Computed values

- amorphous SiO2 with 4.1 OH per nm², reaction O-[C4H12NSi]* + MoCl5 → O-MoCl4* + [C4H12NSi]Cl at a full inhibitor layer of bis(dimethylamino)dimethylsilane (bound by SiMe2(NMe2)2 + H* → SiC4H12N* + C2H7N; 2.1 per nm²), less one molecule per cell,, 1.45 nm² cell, gas at 10 Pa: transition-state theory on r2SCAN+rVV10 (remark: not checked against measurements; one patch of a glass that a learned potential made; the reference layer relaxed to a lower form; the slab has a lower form; with estimated vibrations) log10(net TOF / s⁻¹) at 250 °C, without competing reactions -14.8, log10(net TOF / s⁻¹) at 400 °C, without competing reactions -11.6, log10(net TOF / s⁻¹) at 550 °C, without competing reactions -9.6
- pristine Ru(0001), reaction RuO4 → RuO3* + O* at a full inhibitor layer of (dimethylamino)trimethylsilane (bound by SiMe3(NMe2) → SiC5H14N* + ½ H2; 1.9 per nm²), less one molecule per cell,, surface cell area 1.57 nm², p = 10 Pa: transition-state theory on optB88-vdW//r2SCAN+rVV10 (remark: not checked against measurements; an unconfirmed saddle; its electronic state is in doubt; with estimated vibrations) log10(net TOF / s⁻¹) at 150 °C, without competing reactions 4.3, log10(net TOF / s⁻¹) at 250 °C, without competing reactions 4.3, log10(net TOF / s⁻¹) at 350 °C, without competing reactions 4.2
- pristine Cu(111), reaction RuO4 → RuO3* + O* at a full inhibitor layer of 2,2,6,6-tetramethyl-3,5-heptanedione (enol) (bound by Hthd → C11H19O2* + ½ H2; 1.3 per nm²), less one molecule per cell,, surface cell area 1.48 nm², p = 10 Pa: transition-state theory on rev-vdW-DF2//r2SCAN+rVV10 (remark: not checked against measurements; the inhibitors move aside, over an unknown barrier; the product can fall back, so it assumes a further step that takes 1 s; with estimated vibrations) log10(net TOF / s⁻¹) at 150 °C, without competing reactions -7.0, log10(net TOF / s⁻¹) at 250 °C, without competing reactions -5.5, log10(net TOF / s⁻¹) at 350 °C, without competing reactions -4.5
- Mo(110) with a (2×1) array of threefold-coordinated O adatoms at a coverage of 0.5 ML, reaction HfCl4 → HfCl3* + Cl*, surface cell area 1.12 nm², p = 10 Pa: transition-state theory on r2SCAN+rVV10 (remark: this method missed its lab check on sticking probabilities; an upper limit; no saddle was found) log10(net TOF / s⁻¹) at 150 °C, without competing reactions 4.2, log10(net TOF / s⁻¹) at 250 °C, without competing reactions 4.1, log10(net TOF / s⁻¹) at 350 °C, without competing reactions 4.1, log10(net TOF / s⁻¹) at 450 °C, without competing reactions 4.0
- NH2/NH-terminated amorphous Si3N4 (4.3 NH2/nm², 4.3 NH/nm²), reaction N-H* + Ru(EtCp)2 → N-Ru(EtCp)* + EtCpH (Ru(EtCp)2 = bis(ethylcyclopentadienyl)ruthenium) at a full inhibitor layer of acetic acid (bound by AcOH + NH2* → C2H3O2* + NH3; 4.3 per nm²), less one molecule per cell,, surface cell area 1.16 nm², p = 10 Pa: transition-state theory on optB88-vdW//r2SCAN+rVV10 (remark: not checked against measurements; a spectator ligand has slipped on or left its metal; an unconfirmed saddle; its edge-sharing tetrahedra may be unusually reactive; one patch of a glass that a learned potential made; the separated products may be too high; the slab has a lower form; with estimated vibrations) log10(net TOF / s⁻¹) at 150 °C, without competing reactions -23.2, log10(net TOF / s⁻¹) at 250 °C, without competing reactions -18.8, log10(net TOF / s⁻¹) at 350 °C, without competing reactions -16.0
- amorphous HfO2 with 6.7 OH/nm², reaction Hf(NMe2)4 → HfC8H24N4(H)* (in which the surface's O-H bond parts, with what it took from the surface in brackets; Hf(NMe2)4 = tetrakis(dimethylamido)hafnium) at a full inhibitor layer of hexanethiol (bound by HexSH + OH* → C6H13S* + H2O; 4.2 per nm²), surface cell area 1.19 nm², p = 10 Pa: transition-state theory on ωB97M-V//r2SCAN+rVV10 (remark: not checked against measurements; one patch of a glass that a learned potential made; other bonds change too; the product can fall back, so it assumes a further step that takes 1 s; with estimated vibrations) log10(net TOF / s⁻¹) at 150 °C, without competing reactions -17.3, log10(net TOF / s⁻¹) at 250 °C, without competing reactions -15.6, log10(net TOF / s⁻¹) at 350 °C, without competing reactions -15.9
- pristine W(110), reaction HfCl4 → HfCl3* + Cl* at a full inhibitor layer of trimethoxy(propyl)silane (bound by Si(nPr)(OMe)3 → SiC5H13O2* + CH2O* + ½ H2; 2.0 per nm²), surface cell area 1.48 nm², p = 10 Pa: transition-state theory on optB88-vdW//r2SCAN+rVV10 (remark: not checked against measurements; a lower path may exist; from a constrained structure, not a true saddle; the inhibitors move aside, over an unknown barrier; the product can fall back, so it assumes a further step that takes 1 s; the top may be a constrained point on the way into the layer; with estimated vibrations) log10(net TOF / s⁻¹) at 150 °C, without competing reactions -7.7, log10(net TOF / s⁻¹) at 250 °C, without competing reactions -6.2, log10(net TOF / s⁻¹) at 350 °C, without competing reactions -5.3
- amorphous Al2O3 with 7.2 OH per nm², reaction O-[C3H7Cl2Si]* + MoCl5 → O-MoCl4* + [C3H7Cl2Si]Cl at a full inhibitor layer of trichloro(propyl)silane (bound by Si(nPr)Cl3 + H* → SiC3H7Cl2* + HCl; 2.7 per nm²), 1.11 nm² cell, gas at 10 Pa: transition-state theory on optB88-vdW//r2SCAN+rVV10 (remark: not checked against measurements; one patch of a glass that a learned potential made; the slab has a lower form; with estimated vibrations) log10(net TOF / s⁻¹) at 250 °C, without competing reactions -9.2, log10(net TOF / s⁻¹) at 400 °C, without competing reactions -7.6, log10(net TOF / s⁻¹) at 550 °C, without competing reactions -6.6
- OH-terminated a-WO3 (4.1 OH/nm²) as a model for tungsten native oxide, reaction Ru(tmm)(CO)3 → Ru(tmm)(CO)2* + CO (Ru(tmm)(CO)3 = tricarbonyl(trimethylenemethane)ruthenium) at a full inhibitor layer of butylphosphonic acid (bound by BuPO3H2 + OH* → PC4H10O3* + H2O; 1.4 per nm²), less one molecule per cell,, surface cell area 1.46 nm², p = 10 Pa: transition-state theory on r2SCAN+rVV10 (remark: not checked against measurements; an unconfirmed saddle; one patch of a glass that a learned potential made; with estimated vibrations) log10(net TOF / s⁻¹) at 150 °C, without competing reactions -11.5, log10(net TOF / s⁻¹) at 250 °C, without competing reactions -9.4, log10(net TOF / s⁻¹) at 350 °C, without competing reactions -8.0
- pristine Co(0001), reaction MoO2Cl2 → MoO2Cl* + Cl* at a full inhibitor layer of (dimethylamino)trimethylsilane (bound by SiMe3(NMe2) → SiC5H14N* + ½ H2; 2.0 per nm²), surface cell area 1.47 nm², p = 10 Pa: transition-state theory on r2SCAN+rVV10 (remark: not checked against measurements; from a constrained structure, not a true saddle; the product can fall back, so it assumes a further step that takes 1 s; with estimated vibrations) log10(net TOF / s⁻¹) at 250 °C, without competing reactions 2.4, log10(net TOF / s⁻¹) at 400 °C, without competing reactions 1.9, log10(net TOF / s⁻¹) at 550 °C, without competing reactions 1.5
- hydroxylated monoclinic ZrO2(-111), with 4.5 bridging OH per nm², reaction O-H* + Ru(tmm)(CO)3 → O-Ru(CO)3(tmm·H)* (Ru(tmm)(CO)3 = tricarbonyl(trimethylenemethane)ruthenium) at a full inhibitor layer of (dimethylamino)trimethylsilane (bound by SiMe3(NMe2) + H* → SiC3H9* + C2H7N; 3.0 per nm²), 1.33 nm² cell, gas at 10 Pa: transition-state theory on r2SCAN+rVV10 (remark: not checked against measurements; from a constrained structure, not a true saddle; the final products' energy is unknown; with estimated vibrations) log10(net TOF / s⁻¹) at 150 °C, without competing reactions -45.8, log10(net TOF / s⁻¹) at 250 °C, without competing reactions -37.1, log10(net TOF / s⁻¹) at 350 °C, without competing reactions -31.2
- clean TiN(100), reaction Ru(dmbd)(CO)3 → Ru(CO)3* + dmbd* (Ru(dmbd)(CO)3 = tricarbonyl(2,3-dimethylbutadiene)ruthenium) at a full inhibitor layer of butylphosphonic acid (bound by BuPO3H2 → PC4H10O3* + ½ H2; 5.6 per nm²), surface cell area 1.78 nm², p = 10 Pa: transition-state theory on rev-vdW-DF2//r2SCAN+rVV10 (remark: not checked against measurements; a structure isn't fully relaxed; a surface atom is drawn up, over an unknown barrier; from a constrained structure, not a true saddle; its electronic state is in doubt; the final products' energy is unknown; the inhibitors move aside, over an unknown barrier; with estimated vibrations) log10(net TOF / s⁻¹) at 150 °C, without competing reactions -116.8, log10(net TOF / s⁻¹) at 250 °C, without competing reactions -95.1, log10(net TOF / s⁻¹) at 350 °C, without competing reactions -80.4